DFT results

tetragonal ordered Sn0.125Si0.875 (space group P-4m2, #115), neutral Sn on the Si site (Sn_Si) (site 2 of 4), 32-atom simulation cell by optB86b-vdW -> calculated occupied-unoccupied gap 0.039 eV
TiTaO4 (space group I41md), (110) surface, 7.1 Å film by r²SCAN -> magnetic moment per atom 0.05 μ_B/atom
B33 ZrNi (space group Cmcm), (010) surface, 15.0 Å film by LDA -> DOS near EF (about ±0.2 eV) 0.913 states/eV per atom
Ti2CN (space group Pmmn) by r²SCAN -> DOS near EF (about ±0.2 eV) 0.268 states/eV per atom
orthorhombic ordered Cd0.5Zn0.5O(100) surface (space group Pmn2_1, #31), slab thickness = 5.1 Å by PBEsol+D3(BJ) -> IP 5.60 eV
monoclinic LiScBi2O7 (space group C2, #5), substitutional N on the O site (N_O) (site 3 of 4), 14.3% N substitution by r²SCAN -> calculated largest gap near EF 2.604 eV, calculated occupied-unoccupied gap 0.693 eV
HfZrSe2Te2 (space group P-3m1), Nb substituting for Hf, 1 in 4 by vdW-DF (remark: doubtful) -> DOS near EF (about ±0.4 eV) 0.335 states/eV per atom
Ti3MoSi8 (space group Imm2), neutral Ti vacancy (site 2 of 2), 36-atom cell by GGA-PBE -> average outward relaxation of the first-neighbor shell around the defect -0.111 Å, maximum host-atom displacement 0.214 Å
rhombohedral Fe3Ni2 (space group R-3m, #166) by GGA-PBEsol -> cell volume per atom 11.0 A^3/atom
Sc3AlN4 (space group Pm-3m), neutral N vacancy (next to 2 Al and 4 Sc), 32-atom cell by vdW-DF-cx (remark: doubtful) -> net spin magnetic moment per cell 0.169 μ_B, largest local spin magnetic moment μ_spin 0.015 μ_B
cubic MoNiSi (space group F-43m, #216), neutral Ni vacancy (V_Ni), supercell size: 24 atoms, reference: pure elements by GGA-PBEsol -> formation energy -1.46 eV
trigonal NbW2CN2 (space group P3m1, #156), substitutional Ti on the Nb site (Ti_Nb), 1/4 substitution by GGA-PBE -> substitution energy -0.96 eV
hexagonal bismuth telluride chloride (BiTeCl) (space group P6_3mc, #186), ultrathin sheet, layer count 1 by SevenNet-0+D3(BJ) (machine-learned potential) -> cleaving energy 0.24 J/m^2
hexagonal gallium(II) sulfide (GaS) (space group P6_3mc, #186), substitutional P on the S site (P_S) (site 1 of 4), 1/24 substitution by PBE+D3(BJ) (remark: doubtful) -> net spin magnetic moment per cell 0.125 μ_B, largest local spin magnetic moment μ_spin 0.029 μ_B
hexagonal NbMoSe4 (space group P-6m2, #187), substitutional Ta on the Mo site (Ta_Mo), 1/4 substitution by PBE+D3(BJ) -> a-axis length 3.377 Å, lattice constant c 12.22 Å, mean distance between the dopant and its 6 nearest neighbours 2.571 Å, lattice volume change on a per-atom basis 0.544 %
AuCu (space group Pmmn), (100) surface, 4.2 Å film by MACE-MPA-0 (machine-learned potential) -> surface energy 1.13 J/m^2
orthorhombic ZrGe2SiO8 (space group Pmmm, #47) by B3LYP -> calculated bandgap 3.23 eV
GeSb2SeTe3, neutral Ge vacancy (V_Ge) in a sheet, 28-atom simulation cell by r²SCAN (remark: doubtful) -> workfunction 5.97 eV
ScFeCl6 (space group R3), sheet, 2 layers by HSEsol -> magnetic moment per atom 0.62 μ_B/atom
monoclinic HfW3O8 (space group C2/m, #12) by optB88-vdW -> formation energy per atom -2.49 eV atom⁻¹
triclinic ZnCd2Hg3Te6 (space group P1, #1) by r²SCAN -> conduction-band effective mass 0.04 m₀
rock-salt lithium chloride, substitutional Mg on the Li site (Mg_Li), 1/27 substitution by GGA-PBEsol -> substitution energy 3.12 eV
tetragonal PtNiAl2(100) surface (space group I4/mmm, #139), slab thickness = 8.3 Å by r²SCAN -> workfunction 4.79 eV
monoclinic InAlS3 (space group Cm, #8), ultrathin sheet, layer count 1 by r2SCAN+D4 (remark: doubtful) -> IP 6.84 eV
monoclinic Zr2GeSi3N8 (space group Pm, #6) by GGA-PBE -> mean interatomic distance between zirconium and its 4 nearest neighbouring atoms 2.034 Å
indium(III) antimonide (InSb), (010)-oriented slab, thickness ≈ 9 Å, Bi substituted for the outermost Sb by LDA -> workfunction 4.53 eV
Na6MnCl8 (space group Fm-3m), neutral Cl vacancy (5-fold site), 30-atom cell by r²SCAN -> net spin magnetic moment per cell 9 μ_B, largest local spin magnetic moment μ_spin 4.441 μ_B
rhombohedral Bi (space group R-3m), (0001) surface, 3.9 Å film by PBE+D3(BJ) -> IP 4.64 eV
tetragonal LaSc2S4I (space group P4/mmm, #123) by r²SCAN -> a-axis length 4.824 Å, lattice constant c 10.59 Å
triclinic ordered Ta0.25Nb0.75P (space group P1, #1), neutral P self-interstitial (P_i), supercell size: 24 atoms, reference: pure elements by GGA-PBE (remark: doubtful: it includes the strain energy of another functional's geometry) -> formation energy 4.06 eV
titanium (Ti), (001)-oriented slab, with a thickness of about 12 Å by LDA -> DOS near EF (about ±0.2 eV) 2.135 states/eV per atom
NiAs-type CrSb (space group P63/mmc), (11-20) surface, 6.0 Å film by r²SCAN -> magnetic moment per atom 1.59 μ_B/atom